compound  case  method  remark  result
wurtzite AlN with Sc on 16.7% of the cation sites, with the dopants filling whole columns along c  stress-free, Al40Sc8N48 cell  HSE06 on r²SCAN+rVV10 geometries  this method missed its lab check  calculated band gap (counting any defect levels) 4.89 eV
charge-compensated Y-doped tetragonal Hf0.5Zr0.5O2 (P42/nmc) with Y on 6.25% of cation sites and vacancies on 1.56% of O sites  coherent with the (001) plane of the polar phase at -3% biaxial strain, in its own most stable orientation, one SQS supercell (Hf15Zr15Y2O63)  DFT (PBEsol)  not checked against measurements  calculated band gap (counting any defect levels) 4.02 eV
Ti-doped polar orthorhombic Hf0.5Zr0.5O2 (Pca2₁) with Ti on 12.5% of cation sites  zero external stress, one special quasi-random Hf14Zr14Ti4O64 cell, domain-wall-free switching with interchange of the spacer and polar layers  HSE06 on r²SCAN+rVV10 geometries  another path to the same state is lower  calculated band gap (at the transition state) 5.02 eV
Ga-doped layered hexagonal Al0.75Sc0.25N (8.33% of cation sites, layers held flat)  +2% biaxial strain relative to the wurtzite phase's (0001) plane, one Al32Sc12Ga4N48 SQS cell  r²SCAN+rVV10  the same calculation in HSE06 missed its lab check  calculated band gap (counting any defect levels) 2.13 eV
layered hexagonal (held flat) GaN with Be on 8.33% of the cation sites and O on 8.33% of the anion sites  stress-free, one quasi-random Ga44Be4N44O4 cell  DFT-LDA  the same calculation in HSE06 missed its lab check  calculated band gap (counting any defect levels) 1.79 eV
Mg-doped layered hexagonal ZnO (33.3% of cation sites, layers held flat)  +1% biaxial strain relative to the wurtzite phase's (0001) plane, one Zn32Mg16O48 SQS cell  HSE06 on r²SCAN+rVV10 geometries  this method missed its lab check  calculated band gap (counting any defect levels) 3.74 eV
8-formula-unit perovskite SrHfO3 cell containing 2 Sc in place of Hf and 1 vacant O site  cell relaxed to zero stress, most favorable configuration found, in space group Pm  HSE06 on r²SCAN+rVV10 geometries  not checked against measurements  calculated band gap 4.55 eV
SrTiO3 in the perovskite structure with 1 Y and 1 Al substituting for Sr and Ti, respectively, per 8 f.u.  one SQS realization, zero-stress geometry, s.g. P1  DD-PBE0 on r²SCAN+rVV10 geometries  not checked against measurements  calculated band gap 3.67 eV